Simulation summary

[r2SCAN] Mg3Ga (R-3m), neutral Mg vacancy (site 1 of 2), 32-atom cell: mean outward shift of the defect site's first shell of neighbours = -0.070 Å, largest shift of a host atom = 0.383 Å
[HSE06] Sr-Cu compound Sr2Cu (#140), (101) face, 5.1 Å thick film: work function = 2.45 eV
[r2SCAN] ordered PbS0.8Se0.2 (001) surface (#87), 11.9 Å thick film: surface energy = 0.18 J/m2
[r2SCAN] Sc2Co3Al (R-3m), Cd substituting for Al, 1 in 4 (remark: doubtful: the cells may be in different spin or electronic states, so their differences needn't come from the stated change): lattice constant a = 4.952 Å, lattice constant c = 12.69 Å, mean distance from the doped site to its 6 nearest neighbours = 2.617 Å, change in volume per atom = 7.286 %
[MS1] Ca3InN3 (P63/m), neutral H interstitial, 28-atom cell: net spin moment of the cell = 0.938 μB, largest spin moment on one atom = 0.045 μB
[r2SCAN] HfRhAl (Pnma), Zn substituting for Al, 1 in 8: density of states within about 0.4 eV of the Fermi level = 0.445 states/eV per atom
[mTASK] BiSb3S3Te3 (#6): hole mass (harmonic mean over directions) = 0.145 m_e
[PBEsol] rhodium nickel germanide (Rh2NiGe) (#225), V_Ni^{0} center, supercell size: 32 atoms: density of states within about 0.4 eV of the Fermi level = 1.050 states/eV per atom, spin polarisation near the Fermi level = -36.18 %, net spin moment of the cell = 7.686 μB, largest spin moment on one atom = 0.593 μB